formula, case, theory, remark, per-atom dissociation energy of the supported cluster into isolated adatoms [eV], E_(N−1) + E_1 − E_N (adsorbed clusters and isolated adatom) [eV], per-atom energy with the bulk metal as zero [eV], "per-atom atomization energy of the supported cluster, to free atoms and the bare surface [eV]", "E_frag (4 + 2 atoms, fragments adsorbed) [eV]", "E_frag (3 + 3 atoms, fragments adsorbed) [eV]"
Mg_6/α-cristobalite SiO2(101) with 4.9 single Si–OH groups per nm², "most stable cluster geometry obtained, surface reaction not included", DFT-PBEsol, the same calculation in r2SCAN+rVV10 missed its lab check; may include a change of the surface itself, 0.47, 0.45, 1.06, 0.66, 0.87, 1.62